Computed values

| compound | symmetry | case | functional | remark | surface energy [J/m²] |
|---|---|---|---|---|---|
| orthorhombic Au8Hf2Zn | No. 71 | (001) surface, 19.0 Å thick film | hybrid DFT (HSE06) | doubtful: it includes the strain energy of another functional's geometry | 1.5 |
| Y3Sc2 | C2/c | (001) surface, 8.3 Å film | DFT-LDA | doubtful: it includes the strain energy of another functional's geometry | 1.4 |
| tetragonal PbSe2Sr | No. 123 | (110) surface, 9.2 Å thick film | DFT (PBEsol) | doubtful | 0.3 |
| rhombohedral BiLaO3 | No. 148 | (0001) surface, 9.9 Å thick film | DFT (PBEsol) | - | 1.0 |
| Ti2GeO6 | C2/c | (010) surface, 12.3 Å film | DFT (r2SCAN) | doubtful: it includes the strain energy of another functional's geometry | 1.5 |
| tetragonal Mg4Pt5Y | No. 123 | (101) surface, 9.8 Å thick film | DFT (r2SCAN) | - | 1.6 |
| rhombohedral InPd4Sc2Zn | No. 166 | (10-10) surface, 5.2 Å thick film | DFT (PBEsol) | - | 1.5 |
| monoclinic AgHgRbSe2 | No. 12 | (010) surface, 6.6 Å thick film | DFT-LDA | doubtful: it includes the strain energy of another functional's geometry | 0.4 |